When Cl interstitial in an amorphous In-Zn mixed oxide (In:Zn = 2:1 by moles of metal) (charge -1, as a chloride ion, with Cl bonded to In at 2.60 Å, In at 2.81 Å, In at 2.86 Å, In at 2.86 Å) is calculated with r2SCAN (remark: a learned potential made the glass), the ω_max of the defect (harmonic, host fixed) is 232 1/cm and the Bader charge q_Bader of that Cl is -0.70 e.
We ran r2SCAN with HSE06 band edges + a polaron self-interaction correction on Ga at the Si position in α-trisilicon tetranitride (substituting at Wyckoff site 6c with 4 N around it at a mean 1.73 Å, best-case growth environment for doping, Ga at -0.27 eV and Si at -1.6 eV versus their elemental reservoirs) (remark: not checked against measurements) and found that its E_form at the VBM (q = 0) is 2.33 eV.
When an O atom (bonded to 2 In and 1 Ga; 3.56 Å from the defect) at interstitial H (charge +1; as a hydroxyl; nearest metals Ga at 2.5 Å, Ga at 2.7 Å, In at 2.8 Å, Ga at 3.3 Å and Ga at 3.9 Å) in low-density amorphous InGaZnO4 (4.75 g/cm³) is calculated with HSE06 on r2SCAN geometries (remark: such values missed their lab check; a learned potential made the glass; includes a lasting rearrangement of the glass), the electric quadrupole coupling constant C_Q of the O-17 nucleus is 6.32 MHz.
When YBr⁺ → Br⁺ + Y (gas phase) is calculated with ωB97M-V//ωB97X-D3(BJ) (remark: not checked against measurements; includes a large, rough spin-orbit shift; an atom's spin-orbit lowering may be too small), the dissociation energy at 0 K is 9.59 eV.
We ran r2SCAN+rVV10 on P42/nmc tetragonal Hf0.5Zr0.5O2 containing 6.25% gallium and 6.25% tantalum on the metal sites (fully relaxed, single Hf14Zr14Ga2Ta2O64 SQS) (remark: the tetragonal cell is distorted, and is tetragonal only on average; the cell is held, and may deform if free) and found that its ⟨Z*⟩ of Ga is 3.33 e, its ⟨Z*⟩ of Hf is 5.27 e, its ⟨Z*⟩ of Zr is 5.36 e, its ⟨Z*⟩ of Ta is 6.27 e and its ⟨Z*⟩ of O is -2.62 e.
When Cl on O's site in amorphous In-Ga oxide (In:Ga = 1:1) (at an O site originally bonded to Ga at 1.88 Å, Ga at 1.90 Å, In at 2.18 Å, Fermi level at the conduction band minimum, against ½Cl2 and ½O2) is calculated with r2SCAN (remark: a learned potential made the glass; not checked against measurements; one site in one model; may include the glass's own relaxation), the energy of formation for charge state +1 is 2.13 eV and the energy of formation for charge state -1 is 4.12 eV.
When the reaction O-H* + ZrCl4 → O-ZrCl3* + HCl at a full inhibitor layer of (dimethylamino)trimethylsilane (bound by SiMe3(NMe2) + H* → SiC3H9* + C2H7N; 2.8 per nm²) on amorphous SiO2 with 4.1 OH per nm² (1.45 nm² cell, gas at 10 Pa) is calculated with transition-state theory on HSE06-D3(BJ)//r2SCAN+rVV10 (remark: not checked against measurements; one patch of a glass that a learned potential made; the slab has a lower form; with estimated vibrations), the log10 of net reaction events per site per second at 150 °C, disregarding competing reactions is -8.5, the log10 of net reaction events per site per second at 250 °C, disregarding competing reactions is -7.1 and the log10 of net reaction events per site per second at 350 °C, disregarding competing reactions is -6.2.
When polar orthorhombic (Pca21) ZrO2 with Sr on 3.12% of the cation sites and compensating vacancies on 1.56% of the O sites ((001) growth plane, +1% biaxial strain, disorder represented by a single quasi-random Zr31SrO63 supercell) is calculated with LDA (remark: not checked against measurements), the calculated band gap (counting any defect levels) is 3.45 eV.
We ran r2SCAN+rVV10 on a Cl atom (in Cl5W; bonded to W; Cl-W 2.32 Å) of reacted WCl6 (split into Cl5W (on Ir and O) and Cl (on Ir)) on (111) surface of iridium with 25% of its fcc hollows occupied by oxygen in a 2×2 superstructure (coverage 0.98 × 10¹⁴ cm⁻²) (remark: other products may be lower) and found that its height above the topmost non-hydrogen atom of the adsorbate-free surface is 3.9 angstrom.
When the Σ25 (430)[001] symmetric tilt grain boundary in CsCl-type NiAl is calculated with r2SCAN (remark: may depend on the cell's size), the minimum Al-Al distance is 2.64 angstrom, the shortest aluminum-nickel distance is 2.36 angstrom and the minimum Ni-Ni distance is 2.29 angstrom.
When Mn substituting for Si at the (112)[1-10] symmetric tilt grain boundary in C11b MoSi2 (one solute atom per 0.82 nm²) is calculated with PBEsol (remark: not checked against measurements; the solute relaxes over 1 Å off that site), the ΔE_seg for the lowest-energy segregation site, bulk MoSi2 substitutional reference (negative = attractive) is -0.86 eV.
When the reaction Ti(N(CH3)2)3(Cp)* → Ti(CH3NCH2)(N(CH3)2)2(Cp)* + H* on Si-terminated C54-TiSi2(111) is calculated with rev-vdW-DF2 (remark: this method missed its lab check; the barrier may be too low, as DFT didn't follow the whole path), the intrinsic activation energy of the surface step, from the adsorbed reactant is 1.11 eV and the Ea,app (from the gas-phase reactant) is -0.13 eV.
When wurtzite GaN with Sb on 8.33% of the cation sites (stress-free, one quasi-random Ga44Sb4N48 cell, single domain) is calculated with r2SCAN+rVV10, the clamped-ion piezoelectric constant e33 is -0.95 C m⁻², the e33, ionic part is 1.11 C m⁻² and the elastic constant C33 without internal-strain relaxation is 421 GPa.
When a shorted capacitor of polar (Pca21) Hf0.5Zr0.5O2 (001) between Ti-ended TiN(111) electrodes (8 cation planes thick, ordered alloy, at -1% biaxial strain, rock-salt TiN strained to fit the film, abrupt single-domain model, polarization counted from cubic fluorite, at the interface that the polarization points toward) is calculated with r2SCAN+rVV10 (remark: not checked against measurements), the surface density of contacts between the film's Hf and the electrode's Ti is 14.2 per nm², the shortest Hf(film)–Ti(electrode) distance is 2.84 angstrom and the mean interfacial bond length between film Hf and electrode Ti is 3.34 angstrom.
When an ordered monolayer of the carboxylic acid C5H10O2 (R-COOH → RCOO* + H*, R = butyl, H* on a surface anion) on bare α-Al2O3(0001) is calculated with rev-vdW-DF2 (remark: not checked against measurements; a small difference, which magnifies errors; at one density or more, a surface atom has sunk, which raises the work function, and another form may be as low), the differential reaction energy per molecule from 2.56 to 3.41 molecules/nm² (negative = favorable) is -2.1 eV and the differential reaction energy per molecule from 3.41 to 5.11 molecules/nm² (negative = favorable) is -2.3 eV.
When B on O's site in cubic Sc2O3 [Ia-3] is calculated with DD-RSH-CAM (remark: this charge state isn't settled), the nearest-neighbour B–O distance, charge state +2 is 1.38 angstrom, the B off-site displacement, q = +2 is 2.14 angstrom, the nearest-neighbour B–O distance, charge state 0 is 1.47 angstrom, the B off-site displacement, q = 0 is 1.39 angstrom, the nearest-neighbour B–O distance, charge state -1 is 1.56 angstrom and the B off-site displacement, q = -1 is 1.43 angstrom.
When Ba-doped SrTiO3 perovskite (1 Ba replacing Sr per 4 f.u.) (stress-free, space group Pm) is calculated with r2SCAN+rVV10 (remark: not checked against measurements; a lower form of the perovskite cell exists), the O character of the VBM is 0.99 and the Ti character of the CBM is 0.93.
We ran LC-ωPBE-D3(BJ)/SMD//B3LYP-D4 with no outer waters on the aqueous conversion of [Al(C5H9NO2)(OH)(H2O)4]²⁺ (octahedral, singlet, ligand bound by 1 carboxyl O, protonated at amine N) to [Al(C5H8NO2)(H2O)4]²⁺ (octahedral, singlet, ligand bound by 1 amine N and 1 carboxyl O) (balanced by liquid water; ligand, in any protonation state: L-prolinate) (remark: not checked against measurements) and found that its standard Gibbs energy change (ΔG°, 25 °C) is 0.4 kJ mol⁻¹.
We ran scalar-relativistic ωB97M-V on an isolated pair of neutral Sb and Hg atoms (lowest electronic state found, relative to the separate atoms) (remark: not checked against measurements) and found that its interaction energy ΔE_int at 0.9 Å is 543.7 eV, its interaction energy ΔE_int at 1 Å is 347.6 eV, its interaction energy ΔE_int at 1.1 Å is 224.1 eV, its interaction energy ΔE_int at 1.2 Å is 145.5 eV, its interaction energy ΔE_int at 1.3 Å is 94.48 eV and its interaction energy ΔE_int at 1.4 Å is 61.54 eV.
When the gas-phase dissociative electron attachment e⁻ + LaCl3(NH3) → LaCl3⁻ + NH3 is calculated with r2SCAN-D4//ωB97X-D3(BJ) (remark: not checked against measurements), the thermochemical onset at 0 K is -0.29 eV.
When a Zn atom (neighbours O at 1.88, 1.89 and 2.03 Å; nearest metal Ga at 3.02 Å; 3.93 Å from the defect) at an O vacancy (charge +1; the missing O was bonded to 3 Ga; nearest metals Ga at 1.6 Å, Ga at 1.7 Å, Ga at 2.6 Å, Ga at 3.3 Å and Ga at 3.4 Å) in amorphous Ga-Zn mixed oxide with a molar Ga-to-Zn ratio of 5:1 is calculated with r2SCAN (remark: not checked against measurements; a learned potential made the glass; the structure isn't a minimum in HSE06; the isotropic part lacks core polarization; this form is never the stable one in HSE06), the ⁶⁷Zn Fermi contact coupling constant is -6.3 MHz, the principal value of A(⁶⁷Zn) with the smallest magnitude is -5.4 MHz, the intermediate-magnitude principal component of the zinc-67 hyperfine interaction is -5.9 MHz and the principal ⁶⁷Zn HFCC (largest in magnitude) is -7.5 MHz.
We ran PBEsol on W at the coincidence interface of Mo(110) with Ti-terminated TiN(111) (one solute atom per 0.98 nm², matched at 14:13 surface cells, rotated by 0.8°, TiN strained by 0.2% and -2.7%) (remark: the same calculation in r2SCAN missed its lab check; an idealized interface, with no sites tried inside the TiN) and found that its Rice-Wang ΔW_sep per solute, solute retained on the cleaved Mo surface (< 0 embrittling) is 0.01 eV.
When Au migration by the vacancy mechanism in TiC [Fm-3m] (on C's site, paired with a vacancy of C) is calculated with PBEsol on r2SCAN geometries (remark: not checked against measurements; activation energies built on it missed their lab check), the barrier to long-range 3D migration is 3.03 eV and the highest transition-state energy among the impurity hops, referenced to the ground-state impurity–vacancy complex is 1.63 eV.
When the gas-phase reaction Hf(CH3CH2NCH3)4 + SiH3OH → Hf(CH3CH2NCH3)3(OSiH3) + CH3CH2NHCH3 (second reactant: a molecular model of a lone silanol, in its smallest model; surface modeled: silica) is calculated with PW6B95-D3(BJ)//ωB97X-D3(BJ) (remark: not checked against measurements), the heat of reaction ΔH at 298 K is -103.3 kJ mol⁻¹.